Calculated properties

* Nb1 W1(110) slab (space group #129), 11.2 Å thick: MS1 density of states within about 0.2 eV of the Fermi level 1.263 states/eV per atom
* Cr1 Hf2 N3(001) slab (space group #71), 13.8 Å thick: HSE06 density of states within about 0.2 eV of the Fermi level 0.186 states/eV per atom, spin polarisation near the Fermi level 19.32 %, largest spin moment on one atom 2.898 μB
* La2 O1 S2(010) slab (space group #36), 22.9 Å thick: PBEsol surface energy 0.85 J/m²
* Ca2 Ir3 Si1 (space group #166), neutral silicon monovacancy, calculated in a cell of 24 atoms: HSE06 density of states within about 0.4 eV of the Fermi level 0.421 states/eV per atom